According to r²SCAN+rVV10, NbNiTe₅ (Cmcm, orthorhombic) has a net magnetization of 0.0 Bohr magnetons per atom.

According to r²SCAN, Cu₂NaP₂ (I4/mmm, tetragonal) has a net magnetization of 0.0 Bohr magnetons per atom.